First-principles data

When the reactant complex of the gas-phase oxidative addition Cu(hfac) + SiH2Cl2 → CuH(SiHCl2)(hfac) (singlet; hfac: hexafluoroacetylacetonate) is calculated with ωB97X-D3(BJ), the relative entropy at 298 K and 1 bar (vs. separated reactants) is -157.4 J/(mol K), the copper–chlorine interatomic distance for the additional bond joining the reactants is 2.24 angstrom, the Mayer bond order (MBO) of the additional Cu–Cl bond linking the reactants is 0.49 and the Hirshfeld charge of the first reactant fragment is -0.12 e.

We ran ωB97X-D3(BJ) on the ZrCl4·CH3CH(CH3)OH adduct preceding gas-phase protolysis to Zr(CH3CH(CH3)O)Cl3 and HCl (singlet state) and found that its relative entropy at 298 K and 1 bar (vs. separated reactants) is -162.2 J/(mol K) and its Hirshfeld charge of the first reactant fragment is -0.25 e.

When the reactant complex of the gas-phase abstraction Al(CH3CH(CH3)O)(CH3)2 + Cl → Al(CH3CH(CH3)O)(CH2)(CH3) + HCl (S = 1/2) is calculated with ωB97X-D3(BJ), the relative entropy at 298 K and 1 bar (vs. separated reactants) is -117.8 J/(mol K), the aluminum–chlorine interatomic distance for the additional bond joining the reactants is 2.13 angstrom, the Mayer bond order (MBO) of the additional Al–Cl bond linking the reactants is 1.10, the Hirshfeld charge of the first reactant fragment is 0.25 e and the excess of spin-up over spin-down electrons on the first reactant's atoms is 0.97.

We ran ωB97X-D3(BJ) on an intermediate species in the vapor-phase ligand exchange of WOF4 with AlI3 producing WOF3I and AlFI2 (spin singlet, new bonds made and old ones not yet broken, off-path) and found that its relative entropy at 298 K and 1 bar (vs. separated reactants) is -171.0 J/(mol K) and its Hirshfeld charge of the first reactant fragment is 0.04 e.

We ran ωB97X-D3(BJ) on the IrCl3·(CH3)2NNH2 adduct preceding gas-phase protolysis to Ir(CH3N(CH3)NH)Cl2 and HCl (spin multiplicity 3) and found that its relative entropy at 298 K and 1 bar (vs. separated reactants) is -185.3 J/(mol K), its Hirshfeld charge of the first reactant fragment is -0.34 e and its excess of spin-up over spin-down electrons on the first reactant's atoms is 1.97.

We ran ωB97X-D3(BJ) on the gas-phase Hf(CH3)2I2···Al(CH3)3 adduct formed prior to ligand exchange to Hf(CH3)3I and Al(CH3)2I (singlet state) and found that its relative entropy at 298 K and 1 bar (vs. separated reactants) is -208.3 J/(mol K), its hafnium–aluminum interatomic distance for the additional bond joining the reactants is 2.64 angstrom, its Mayer bond order (MBO) of the additional Hf–Al bond linking the reactants is 0.29, its hafnium–carbon interatomic distance for the additional bond joining the reactants is 2.56 angstrom, its Mayer bond order (MBO) of the additional Hf–C bond linking the reactants is 0.45 and its carbon–aluminum interatomic distance for the additional bond joining the reactants is 2.03 angstrom.

We ran ωB97X-D3(BJ) on the product complex of the gas-phase ligand exchange NbH3F2 + AlH3 → NbH4F + AlH2F (singlet) and found that its relative entropy at 298 K and 1 bar (vs. separated reactants) is -145.9 J/(mol K), its niobium–aluminum interatomic distance for the additional bond joining the reactants is 2.75 angstrom, its Mayer bond order (MBO) of the additional Nb–Al bond linking the reactants is 0.49, its niobium–hydrogen interatomic distance for the additional bond joining the reactants is 1.87 angstrom, its Mayer bond order (MBO) of the additional Nb–H bond linking the reactants is 0.53 and its hydrogen–aluminum interatomic distance for the additional bond joining the reactants is 1.74 angstrom.

We ran ωB97X-D3(BJ) on the reactant complex of the gas-phase abstraction Rh(Me-amd)(CO)2 + Cl → Rh(CH3NC(CH2)NCH3)(CO)2 + HCl (doublet; Me-amd: N,N'-dimethylacetamidinate) and found that its relative entropy at 298 K and 1 bar (vs. separated reactants) is -129.0 J/(mol K), its rhodium–chlorine interatomic distance for the additional bond joining the reactants is 2.46 angstrom, its Mayer bond order (MBO) of the additional Rh–Cl bond linking the reactants is 0.85, its Hirshfeld charge of the first reactant fragment is 0.40 e and its excess of spin-up over spin-down electrons on the first reactant's atoms is 0.78.

We ran ωB97X-D3(BJ) on the reactant complex of the gas-phase abstraction Rh(MeCp)(chd) + NH2 → Rh(cyclo[C(CH2)CHCHCHCH])(chd) + NH3 (doublet; chd: 1,3-cyclohexadiene) and found that its relative entropy at 298 K and 1 bar (vs. separated reactants) is -84.6 J/(mol K), its Hirshfeld charge of the first reactant fragment is -0.03 e and its excess of spin-up over spin-down electrons on the first reactant's atoms is 0.00.

When the encounter complex of CoCl2 and CH3CH2I en route to the oxidative-addition product Co(C2H5)Cl2I in the gas phase (quartet spin state) is calculated with ωB97X-D3(BJ), the relative entropy at 298 K and 1 bar (vs. separated reactants) is -131.9 J/(mol K), the Hirshfeld charge of the first reactant fragment is -0.28 e and the excess of spin-up over spin-down electrons on the first reactant's atoms is 2.91.

We ran ωB97X-D3(BJ) on the gas-phase ZrF4···SiH(CH3)3 adduct formed prior to ligand exchange to ZrHF3 and SiF(CH3)3 (singlet state) and found that its relative entropy at 298 K and 1 bar (vs. separated reactants) is -132.1 J/(mol K) and its Hirshfeld charge of the first reactant fragment is -0.16 e.

When the pre-reactive complex for the protonolysis reaction Al(C2H5)2(NH2) + NH3 → Al(C2H5)(NH2)2 + C2H6 in the gas phase (singlet state) is calculated with ωB97X-D3(BJ), the relative entropy at 298 K and 1 bar (vs. separated reactants) is -128.7 J/(mol K) and the Hirshfeld charge of the first reactant fragment is -0.29 e.

We ran ωB97X-D3(BJ) on the reactant complex of the gas-phase protolysis SiBr2(NH2)2 + NH3 → SiBr(NH2)3 + HBr (singlet) and found that its relative entropy at 298 K and 1 bar (vs. separated reactants) is -162.1 J/(mol K) and its Hirshfeld charge of the first reactant fragment is -0.37 e.

We ran ωB97X-D3(BJ) on an intermediate of the gas-phase reaction Hf(CH3O)(MeCp)2(CH3) + HOSiH2OSiH2OH → Hf(OSiH2OSiH2OH)(CH3O)(MeCp)(CH3) + MeCpH (singlet, whose only reacting bonds are the old H-O and the new H-C; path: direct proton transfer from the second OH; second reactant: a molecular model of a pair of neighbouring silanols; surface modeled: silica; MeCpH: 1-methylcyclopentadiene) and found that its relative entropy at 298 K and 1 bar (vs. separated reactants) is -176.9 J/(mol K), its hafnium–oxygen interatomic distance for the additional bond joining the reactants is 1.98 angstrom, its Mayer bond order (MBO) of the additional Hf–O bond linking the reactants is 0.88 and its Hirshfeld charge of the first reactant fragment is 0.27 e.

When the gas-phase RhCl(CO)2···SiF4 adduct formed prior to ligand exchange to RhF(CO)2 and SiClF3 (singlet state) is calculated with ωB97X-D3(BJ), the relative entropy at 298 K and 1 bar (vs. separated reactants) is -152.3 J/(mol K) and the Hirshfeld charge of the first reactant fragment is -0.03 e.

We ran ωB97X-D3(BJ) on the product complex of the gas-phase ligand exchange Ir(acac)(cod) + BCl3 → Ir(cod)Cl + BCl2OC(CH3)(CHC(CH3)(O)) (singlet; acac: acetylacetonate, cod: 1,5-cyclooctadiene) and found that its relative entropy at 298 K and 1 bar (vs. separated reactants) is -180.2 J/(mol K), its iridium–chlorine interatomic distance for the additional bond joining the reactants is 2.47 angstrom, its Mayer bond order (MBO) of the additional Ir–Cl bond linking the reactants is 0.38 and its Hirshfeld charge of the first reactant fragment is 0.34 e.

When the pre-reactive complex for the protonolysis reaction W(NH2)2Br3 + NH3 → W(NH2)3Br2 + HBr in the gas phase (S = 1/2) is calculated with ωB97X-D3(BJ), the relative entropy at 298 K and 1 bar (vs. separated reactants) is -143.1 J/(mol K), the Hirshfeld charge of the first reactant fragment is -0.25 e and the excess of spin-up over spin-down electrons on the first reactant's atoms is 0.99.

We ran ωB97X-D3(BJ) on the reactant complex of the gas-phase protolysis Cu(hfac)(cod) + CH3OH → Cu(CH3O)(cod) + Hhfac (singlet; Hhfac: hexafluoroacetylacetone (enol), cod: 1,5-cyclooctadiene, hfac: hexafluoroacetylacetonate) and found that its relative entropy at 298 K and 1 bar (vs. separated reactants) is -146.4 J/(mol K) and its Hirshfeld charge of the first reactant fragment is 0.05 e.

We ran ωB97X-D3(BJ) on the reactant complex of the gas-phase protolysis SiBr(OH)3 + H2O → Si(OH)4 + HBr (singlet) and found that its relative entropy at 298 K and 1 bar (vs. separated reactants) is -124.7 J/(mol K) and its Hirshfeld charge of the first reactant fragment is -0.06 e.

We ran ωB97X-D3(BJ) on the encounter complex of Ru(CH2CHCHCH2)(CO)2 and CH3CH2I en route to the oxidative-addition product Ru(CH2CHCHCH2)(C2H5)I(CO)2 in the gas phase (singlet state) and found that its relative entropy at 298 K and 1 bar (vs. separated reactants) is -179.8 J/(mol K) and its Hirshfeld charge of the first reactant fragment is -0.20 e.

When the complex of InBrF2 with BBr2F formed when InF3 and BBr3 exchange ligands in the gas phase (singlet state) is calculated with ωB97X-D3(BJ), the relative entropy at 298 K and 1 bar (vs. separated reactants) is -167.8 J/(mol K), the fluorine–boron interatomic distance for the additional bond joining the reactants is 1.49 angstrom, the Mayer bond order (MBO) of the additional F–B bond linking the reactants is 0.81 and the Hirshfeld charge of the first reactant fragment is 0.20 e.

We ran ωB97X-D3(BJ) on an intermediate of the gas-phase ligand exchange MoO2F2 + Al(N(CH3)2)3 → MoO2(N(CH3)2)F + Al(N(CH3)2)2F (singlet, with both the old and the new bonds) and found that its relative entropy at 298 K and 1 bar (vs. separated reactants) is -184.9 J/(mol K) and its Hirshfeld charge of the first reactant fragment is -0.13 e.

When the reactant complex of the gas-phase reaction HfCpCl3 + Si(NH2)(OSiH3)3 → Hf(NHSi(OSiH3)3)CpCl2 + HCl (singlet; second reactant: a molecular model of an amino group on oxide; surface modeled: silicon oxynitride) is calculated with ωB97X-D3(BJ), the relative entropy at 298 K and 1 bar (vs. separated reactants) is -268.5 J/(mol K), the hafnium–oxygen interatomic distance for the additional bond joining the reactants is 2.37 angstrom, the Mayer bond order (MBO) of the additional Hf–O bond linking the reactants is 0.24 and the Hirshfeld charge of the first reactant fragment is -0.15 e.

When the reactant complex of the gas-phase oxidative addition Ru(chd)(CO)2 + H2S → RuH(chd)(SH)(CO)2 (singlet; chd: 1,3-cyclohexadiene) is calculated with ωB97X-D3(BJ), the relative entropy at 298 K and 1 bar (vs. separated reactants) is -152.1 J/(mol K) and the Hirshfeld charge of the first reactant fragment is -0.17 e.

When the pre-reactive complex for the protonolysis reaction Ta(CH3O)Br4 + CH3OH → Ta(CH3O)2Br3 + HBr in the gas phase (singlet state) is calculated with ωB97X-D3(BJ), the relative entropy at 298 K and 1 bar (vs. separated reactants) is -162.1 J/(mol K) and the Hirshfeld charge of the first reactant fragment is -0.21 e.

When the pre-reactive complex for the protonolysis reaction W(OH)Cl4 + H2O → W(OH)2Cl3 + HCl in the gas phase (S = 1/2) is calculated with ωB97X-D3(BJ), the relative entropy at 298 K and 1 bar (vs. separated reactants) is -146.0 J/(mol K), the Hirshfeld charge of the first reactant fragment is -0.24 e and the excess of spin-up over spin-down electrons on the first reactant's atoms is 1.00.

When the complex of WO(C2H5)2F2 with Zn(C2H5)F formed when WO(C2H5)F3 and Zn(C2H5)2 exchange ligands in the gas phase (singlet state) is calculated with ωB97X-D3(BJ), the relative entropy at 298 K and 1 bar (vs. separated reactants) is -183.1 J/(mol K), the fluorine–zinc interatomic distance for the additional bond joining the reactants is 1.97 angstrom, the Mayer bond order (MBO) of the additional F–Zn bond linking the reactants is 0.36 and the Hirshfeld charge of the first reactant fragment is -0.28 e.

We ran ωB97X-D3(BJ) on the pre-reactive complex for the protonolysis reaction In(CH3)F2 + HF → InF3 + CH4 in the gas phase (singlet state) and found that its relative entropy at 298 K and 1 bar (vs. separated reactants) is -123.3 J/(mol K), its fluorine–hydrogen interatomic distance for the additional bond joining the reactants is 1.43 angstrom, its Mayer bond order (MBO) of the additional F–H bond linking the reactants is 0.21 and its Hirshfeld charge of the first reactant fragment is 0.02 e.

When the product complex of the gas-phase silylation Ta((CH3)3CN)(N(CH3)2)3 + SiHCl3 → Ta((CH3)3CN)(N(CH3)2)2(SiCl3) + HN(CH3)2 (singlet) is calculated with ωB97X-D3(BJ), the relative entropy at 298 K and 1 bar (vs. separated reactants) is -181.6 J/(mol K) and the Hirshfeld charge of the first reactant fragment is 0.18 e.

We ran ωB97X-D3(BJ) on the encounter complex of Mo(CO)5 and HBr en route to the oxidative-addition product MoHBr(CO)5 in the gas phase (singlet state) and found that its relative entropy at 298 K and 1 bar (vs. separated reactants) is -114.8 J/(mol K) and its Hirshfeld charge of the first reactant fragment is -0.20 e.

When an intermediate of the gas-phase ligand exchange MnCp2 + AlCl3 → MnCpCl + AlCpCl2 (sextet, with both the old and the new bonds) is calculated with ωB97X-D3(BJ) (remark: a ground state's spin is unsure), the relative entropy at 298 K and 1 bar (vs. separated reactants) is -172.2 J/(mol K).

When the product complex of the gas-phase protolysis Rh(C2H4)2Cp + PH3 → Rh(C2H4)2(PH2) + CpH (singlet state) is calculated with ωB97X-D3(BJ), the relative entropy at 298 K and 1 bar (vs. separated reactants) is -156.0 J/(mol K) and the Hirshfeld charge of the first reactant fragment is 0.07 e.